gas-phase reaction SnH2(NMe2)2 → SnH2(NMe2) + NMe2 / PBE0-D3(BJ) (remark: not checked against measurements) / bond strength as the dissociation enthalpy at T = 298 K: 224.9 kJ/mol / ΔrS(298 K, 1 bar): 193 J/(mol K)
gas-phase reaction SnH2(NMe3) → SnH2 + NMe3 / ωB97M(2)//PBE0-D3(BJ) (remark: not checked against measurements) / bond strength as the dissociation enthalpy at T = 298 K: 107.2 kJ/mol
the gas-phase reaction TeMe(hmds) → TeMe + hmds, hmds: bis(trimethylsilyl)amido / ωB97M-V//PBE0-D3(BJ) (remark: not checked against measurements; spin-orbit coupling is treated only roughly) / bond strength as the dissociation enthalpy at T = 298 K: 236.4 kJ/mol / reaction Gibbs energy, ΔrG, at T = 298 K and p = 1 bar: 178 kJ/mol / reaction Gibbs energy, ΔrG, at T = 500 K and p = 1 bar: 137 kJ/mol / reaction Gibbs energy, ΔrG, at T = 700 K and p = 1 bar: 98 kJ/mol
the gas-phase reaction GaMe2(NSi2H6) → GaMe2 + NSi2H6, NSi2H6: disilylamido / ωB97M-V//PBE0-D3(BJ) (remark: not checked against measurements) / bond strength as the dissociation enthalpy at T = 298 K: 418.6 kJ/mol / reaction Gibbs energy, ΔrG, at T = 298 K and p = 1 bar: 362 kJ/mol / reaction Gibbs energy, ΔrG, at T = 500 K and p = 1 bar: 323 kJ/mol / reaction Gibbs energy, ΔrG, at T = 700 K and p = 1 bar: 285 kJ/mol
the gas-phase reaction In(mmp) → In + mmp, mmp: 1-methoxy-2-methyl-2-propoxo / PBE0-D3(BJ) (remark: not checked against measurements; spin-orbit coupling is treated only roughly) / bond strength as the dissociation enthalpy at T = 298 K: 346.5 kJ/mol / ΔrS(298 K, 1 bar): 130 J/(mol K)
gas-phase reaction SeCl(NCO) → SeCl + NCO / ωB97M-V//PBE0-D3(BJ) (remark: not checked against measurements) / bond strength as the dissociation enthalpy at T = 298 K: 237.8 kJ/mol / reaction Gibbs energy, ΔrG, at T = 298 K and p = 1 bar: 199 kJ/mol / reaction Gibbs energy, ΔrG, at T = 500 K and p = 1 bar: 171 kJ/mol / reaction Gibbs energy, ΔrG, at T = 700 K and p = 1 bar: 143 kJ/mol
gas-phase reaction Ba(allyl)2 → Ba(allyl) + allyl / r²SCAN-D4//PBE0-D3(BJ) (remark: not checked against measurements) / bond strength as the dissociation enthalpy at T = 298 K: 222.9 kJ/mol
gas-phase reaction GeCl2(NHMe2) → GeCl2 + HNMe2 / r²SCAN-D4//PBE0-D3(BJ) (remark: not checked against measurements) / bond strength as the dissociation enthalpy at T = 298 K: 115.2 kJ/mol
gas-phase reaction Ge(CH2tBu)Cl3 → GeCl3 + CH2tBu / ωB97M(2)//PBE0-D3(BJ) / bond strength as the dissociation enthalpy at T = 298 K: 331.3 kJ/mol
gas-phase reaction AsH2Ph → AsH2 + Ph / PBE0-D3(BJ) (remark: not checked against measurements) / bond strength as the dissociation enthalpy at T = 298 K: 299.3 kJ/mol / ΔrS(298 K, 1 bar): 161 J/(mol K)
the gas-phase reaction SnHEt3 → SnHEt2 + Et / PBE0-D3(BJ) / bond strength as the dissociation enthalpy at T = 298 K: 258.2 kJ/mol / ΔrS(298 K, 1 bar): 190 J/(mol K)
gas-phase reaction Cu(hfac)(PMe3) → Cu(hfac) + PMe3, hfac: hexafluoroacetylacetonato / ωB97M-V//PBE0-D3(BJ) in PySCF (remark: this method missed its lab check) / bond strength as the dissociation enthalpy at T = 298 K: 176.3 kJ/mol
gas-phase reaction WOCl4(thf) → WOCl4 + THF, thf: tetrahydrofuran / PBE0-D3(BJ) (remark: this method missed its lab check) / bond strength as the dissociation enthalpy at T = 298 K: 75.1 kJ/mol / ΔrS(298 K, 1 bar): 174 J/(mol K)
gas-phase reaction ZrMe(OMe)3 → ZrMe(OMe)2 + OMe / ωB97M(2)//PBE0-D3(BJ) (remark: not checked against measurements) / bond strength as the dissociation enthalpy at T = 298 K: 493.5 kJ/mol
the gas-phase reaction ReCp(CO)2(PMe3) → ReCp(CO)(PMe3) + CO / r²SCAN-D4//PBE0-D3(BJ) (remark: not checked against measurements; a ground state's spin is unsure) / bond strength as the dissociation enthalpy at T = 298 K: 336.4 kJ/mol
the gas-phase reaction ZnMe(StBu) → ZnMe + StBu / CCSD(T)//PBE0-D3(BJ) (remark: not checked against measurements) / bond strength as the dissociation enthalpy at T = 298 K: 350.1 kJ/mol